crystal  symmetry  method  lightness (L*)  color coordinate a*  CIE b*  chroma (C*ab)
Y6Si2SbTe3  C2/m  r2SCAN+rVV10  66  1  3  3